crystal & space group & system & method & remark & result \\
\hline
manganese replacing ruthenium at a Σ9 (221)/[1$\bar{1}$0] symmetrical tilt grain boundary in RuAl with the CsCl structure & - & GB solute coverage = 1.25 atoms nm⁻² & DFT-r2SCAN & - & nearest-neighbour Mn–Al spacing (minimum) 2.63 Å; nearest-neighbour Mn–Ru spacing (minimum) 2.70 Å; Bader charge on the manganese solute 0.33 e; GB expansion along the plane normal, referenced to the clean GB 0.01 Å; Mn dopant magnetic moment 3.52 μ_B \\
an extra Sb atom in amorphous SiBCN with 8% H & - & mean over cells' lowest sites & r2SCAN+rVV10 on r2SCAN geometries & not checked against measurements; the glass is a bond-switching model; the guest binds to a flaw of the glass in some cells; charge or spin leaves the guest in some cells & (3+/+) thermodynamic transition level above the valence band edge 0.47 eV \\
bare InP(110) & - & band of the symmetric N-C stretch of CH3 bonded to N (one mode per cell) at the reacting site after the step SiMe3(NMe2) → SiMe3* + NMe2*, 1.5 nm² cell & r2SCAN+rVV10 & the product may have lower forms & ν̃_harm 962 cm-1; harmonic wavenumber with deuterium substituted for hydrogen 833 cm-1 \\
InGaZnO$_{4}$ (amorphous, quench rate = 3 K/ps) & - & O atom (neighbours Ga at 1.90 Å (which has 4 O), Ga at 1.91 Å (4 O), In at 2.31 Å (7 O), In at 2.63 Å (5 O); 2.82 Å from the defect) at an O vacancy holding two H (charge 0; as two H on metals; the missing O was bonded to 2 In and 2 Zn; nearest metals In at 2.0 Å, Zn at 2.0 Å, Zn at 2.2 Å, In at 2.7 Å and Ga at 3.3 Å) & HSE06 ΔSCF on r2SCAN geometries & not checked against measurements; a learned potential made the glass & XPS chemical shift ΔE$_{b}$ of the O 1s level relative to its mean in the defect-free film 0.26 eV \\
Cu at the Σ11 (113)[1-10] symmetric tilt grain boundary in fcc Al & - & substituting for Al, 1.08 solute atoms per nm² & DFT-r2SCAN & - & nearest-neighbour Cu–Al spacing (minimum) 2.62 Å; GB expansion along the plane normal, referenced to the clean GB -0.02 Å \\
bixbyite indium(III) oxide & Ia$\bar{3}$ & P$_\text{i}$ defect, defect charge +5, concentration 1e20 cm⁻³, carrier-phonon scattering not included & PBEsol (partly with r2SCAN force constants) + T-matrix and Boltzmann transport & the same calculation in r2SCAN missed its lab check on dopants that give free carriers; the defect's scattering is probably a little low; rough, as an atom is too loosely held to be harmonic & lattice thermal conductivity at 300 K with a boundary scattering length of 20 nm 2.37 W/m-K; lattice thermal conductivity at 300 K with a boundary scattering length of 100 nm 2.86 W/m-K; lattice thermal conductivity at 300 K with a boundary scattering length of 1000 nm 3.34 W/m-K \\
single tungsten adatom on Cu(111) whose surface layer is a quarter Ru & - & - & DFT-PBEsol & not checked against measurements; the adatom is metastable, as it's lower once it enters or rearranges the surface; the added element's arrangement is assumed & surface migration energy by the hopping mechanism, easiest direction 0.419 eV; exchange diffusion barrier with a surface atom 0.972 eV \\
thermal ALD of Ir on Ir(211) using sequential pulses of Ir(acac)3, O$_{3}$ and H$_{2}$ & - & doses: 10 Pa for 2 s then 100 Pa for 10 s then 100 Pa for 10 s, with 5 s purges, acac: acetylacetonate & a mean-field microkinetic model on r2SCAN+rVV10//rev-vdW-DF2 (worse than guessing on published processes) & this model missed its lab check; every site acts as a step edge in the model; the model has no sink for the precursor's carbon, so any that stays limits growth; no growth of Ir; that may be false, as this functional puts deposition too far uphill & net per-cycle Ir growth at 100 °C 0.00 atoms/nm² \\
non-crystalline In–Ga–Zn oxide with [In]:[Ga]:[Zn] = 2:3:1 & - & O atom (bonded to 2 Ga and 1 Zn; 2.69 Å from the defect) at an O vacancy holding one H (charge -1; as H on metal; the missing O was bonded to 1 In and 2 Ga; nearest metals Ga at 1.7 Å, In at 1.8 Å, Ga at 2.1 Å, Ga at 3.0 Å and Ga at 3.5 Å) & HSE06 on r2SCAN geometries & such values missed their lab check; a learned potential made the glass; the structure isn't a minimum in HSE06; metals trap two of the electrons, and in HSE06 such forms are almost never as stable as charge +1; includes a lasting rearrangement of the glass & C_Q(¹⁷O) 5.29 MHz \\
ditungsten carbide & P$\bar{3}$1m & interstitial N (N$_\text{i}$) diffusion, N replacing C at rest, the C atom expelled, fastest in-plane direction of (001), under 1 bar of N$_{2}$ gas, ideal dilute solution, no compound phase & r2SCAN+rVV10 + harmonic transition-state theory on rescaled r2SCAN geometries and vibrations & not checked against measurements; the lowest interstitial has a host atom off its site, which may take a high barrier to reach; in the undisturbed crystal it would dissolve less, bind to vacancies more strongly and perhaps move faster; one saddle of the network is mostly a move of host atoms, with an assumed prefactor; reaching this path from the most stable site may cost more & base-10 logarithm of the permeability in atoms per meter per second at 100 °C -7.3; base-10 logarithm of the permeability in atoms per meter per second at 400 °C 3.6; base-10 logarithm of the permeability in atoms per meter per second at 800 °C 8.7 \\
Al(CH$_{3}$)$_{2}$Cl adsorbed on the mixed aluminum/nickel-terminated (110) face of NiAl already covered with 3.2 CH$_{2}$CHCH$_{2}$ species per square nanometer & - & cell cross-section 0.94 nm^2 & rev-vdW-DF2 & this method missed its lab check on clean surfaces & surface binding energy of the adsorbate, E$_{b}$ (negative if bound) -1.12 eV; change in adsorption energy relative to the clean surface (positive = weaker binding) 0.04 eV \\
amorphous In-Zn-O with In:Zn = 5:1 & - & In atom (bonded to 5 O and 1 H; to 5 O without the defect; 1.94 Å from the defect) at interstitial H (charge -1; as H on metal; nearest metals In at 1.9 Å, In at 1.9 Å, In at 2.3 Å, In at 3.0 Å and Zn at 3.6 Å) & HSE06 on r2SCAN geometries & such values missed their lab check, which had only other elements; a learned potential made the glass; usually not the lowest form at this charge; the sign means little, as η is near 1 & nuclear quadrupole interaction constant C_Q(¹¹⁵In) -201 MHz \\
m-hafnia & - & Sr$_\text{Hf}$–Nb$_\text{Hf}$, charge 0, spin 1/2, about C1 symmetry, nucleus: Nb with 7 O at 1.83 to 2.27 Å, part of the defect, 3.87 Å from the atom with the most spin & PBEsol on HSE06 geometries & this charge is never the stable one & site spin magnetisation (Voronoi-cell integration) 0.000 electrons \\
zircon (ZrSiO$_{4}$) & - & K$_\text{Si}$ defect & DD-RSH-CAM & - & minimum K–O interatomic distance in charge state 0 2.30 Å; K dopant offset from the lattice site at q = 0 1.08 Å; minimum K–O interatomic distance in charge state -1 2.28 Å; K dopant offset from the lattice site at q = -1 0.90 Å; minimum K–O interatomic distance in charge state -3 2.18 Å; K dopant offset from the lattice site at q = -3 1.00 Å \\
H$_{3}$PO$_{4}$-mediated Ge–Si bond hydrolysis in GeH(SiH$_{3}$)(OH)–SiH$_{3}$ (SiGe cluster model) in water & - & microsolvated by 3 additional H2O, c(etchant) = 1 mol/L, direct path without an adduct & ωB97M-V/SMD//B3LYP-D4 & this method missed its lab check; ωB97M-V's barriers for Ge and SiGe are far above those from measured etch rates & ΔG‡ component at 25 °C from the electronic energy in vacuum 125.6 kJ mol⁻¹; ΔΔG‡_solv (continuum model, 25 °C) -10.7 kJ mol⁻¹; zero-point component ΔE$_{ZPE}$ of the Gibbs activation energy at 25 °C -2.0 kJ mol⁻¹; ΔH$_{therm}$ contribution to ΔG‡(25 °C) -1.6 kJ mol⁻¹; contribution of the entropy of activation to ΔG‡ at 25 °C (−TΔS‡) 57.5 kJ mol⁻¹ \\
HfSiO4 & I41/amd & La on Hf's site next to a vacancy of O, charge +1, atom: O with 2 Si at 1.66 to 1.75 Å and 1 Hf at 2.30 Å, 4.2 Å from the defect & r2SCAN ΔSCF & such values missed their lab check & O 1s binding energy shift with respect to the pristine bulk 1.63 eV; initial-state term of ΔE$_{B}$(O 1s) (defective minus perfect crystal) 1.43 eV; ΔE$_{B}$(O 1s) due to final-state effects (vs. the pristine host) 0.20 eV \\
interstitial H near the interface of pseudomorphic In0.5Ga0.5P on GaAs(001) & - & 4.2 Å into the GaAs from interface 1, bonded to 1 As + 1 Ga at charge +1, bonded to 1 Ga at charge -1, Fermi level at the VBM of GaAs, against H2 molecules & DFT-HSE06 & one site in one model; not checked against measurements & defect formation energy in charge state +1 0.80 eV; defect formation energy in charge state 0 2.02 eV; defect formation energy in charge state -1 2.43 eV \\
amorphous In-Ga-O with In:Ga = 1:5 & - & O atom (bonded to 3 Ga; 3.06 Å from the defect) at an O vacancy (charge +2; the missing O was bonded to 3 Ga; nearest metals Ga at 1.9 Å, Ga at 2.2 Å, Ga at 2.8 Å, Ga at 3.0 Å and Ga at 3.3 Å) & LAK on r2SCAN geometries & such values missed their lab check; a learned potential made the glass; includes a lasting rearrangement of the glass & C_Q(¹⁷O) 4.58 MHz \\
Zr(C$_{2}$H$_{4}$)I$_{3}$* → ZrI$_{3}$* + C$_{2}$H$_{4}$* on D0₂₃ ZrAl$_{3}$(110) (Al-terminated) & - & - & harmonic transition-state theory on r2SCAN+rVV10//rev-vdW-DF2 & the same calculation in rev-vdW-DF2 missed its lab check on barriers; no saddle was found on the path & log₁₀ of the forward rate constant k$_{f}$ (s⁻¹) at 200 °C 5.8; log₁₀ of the forward rate constant k$_{f}$ (s⁻¹) at 300 °C 7.3; log₁₀ of the forward rate constant k$_{f}$ (s⁻¹) at 400 °C 8.3; 300 °C reverse rate constant per site at unit coverages, log10(k/s⁻¹) 10.6 \\
non-crystalline Y$_{2}$Si$_{2}$O$_{7}$ & - & one N2 molecule, at one cell's bottleneck, in a ring of 2 Y, 3 Si and 5 O atoms, centred 1.71 Å from the nearest atom of the undisturbed glass, closest contact N to O 2.18 Å & PBE0-D3(BJ) on r2SCAN+rVV10 geometries & not checked against measurements; a learned potential made the glass & activation energy for permeation, from the gas phase to the top of the easiest path through the glass 2.52 eV; migration barrier from the lowest-energy site to the highest saddle point on the most favorable path through the glass 2.21 eV \\
hexagonal lanthana & P$\bar{3}$m1 & Zr$_\text{La}$–F$_\text{O}$, minimum-energy configuration at every charge state & DFT-HSE06 & not checked against measurements & formation energy relative to the unstrained crystal at -1.5% hydrostatic volume strain, charge +2, Fermi energy at the valence band edge -24 meV; formation energy relative to the unstrained crystal at +1.5% hydrostatic volume strain, charge +2, Fermi energy at the valence band edge 5 meV; formation energy at -2% (001) biaxial strain relative to the unstrained crystal, charge state +2, Fermi level at the valence band maximum -98 meV; formation energy at +2% (001) biaxial strain relative to the unstrained crystal, charge state +2, Fermi level at the valence band maximum 241 meV; ΔE$_{form}$ (-1% strain, uniaxial stress ∥ [100], q = +2, E$_{F}$ at VBM, most stable orientation) 29 meV; ΔE$_{form}$ (+1% strain, uniaxial stress ∥ [100], q = +2, E$_{F}$ at VBM, most stable orientation) 4 meV \\
amorphous In-Ga-O with In:Ga = 3:1 & - & O atom (of a hydroxyl; neighbours Ga at 2.00 Å (which has 6 O), In at 2.14 Å (6 O); H at 0.979 Å; 0.98 Å from the defect) at interstitial H (charge +1; as a hydroxyl; nearest metals Ga at 2.5 Å, In at 2.5 Å, Ga at 2.7 Å, In at 2.7 Å and Ga at 3.0 Å) & r2SCAN with a full core hole & such values missed their lab check; a learned potential made the glass; includes a lasting rearrangement of the glass & E$_{onset}$(with defect) − E$_{onset}$(without defect) for the same atom's O K-edge absorption 1.59 eV; change in oxygen K-edge X-ray absorption centroid energy from that of the same atom without the defect 0.67 eV \\
bilayer of PtSSe (Se-Pt-S from the bottom) on H-MoTe2 in AbA BcA stacking & - & registry given bottom first, anions in caps, strained to a shared lattice constant a & HSE06-D3(BJ) on r2SCAN+rVV10 geometries & not checked against measurements & electrostatic potential offset between vacuum plateaus (top minus bottom) -939.7 mV \\
Si-Si scission by HF(aq) (Si model cluster: SiF$_{3}$-SiH(SiH$_{3}$)$_{2}$) & - & associative pathway, 3 additional explicit waters, etchant concentration 1 mol/L & r2SCAN-D4/SMD//B3LYP-D4 & this method missed its lab check; no saddle was found, so a constrained structure stands in for it & ΔG of TS3 vs. separated reactants (Si-O bond forming, 2 H transfers, 25 °C) 73.2 kJ mol⁻¹ \\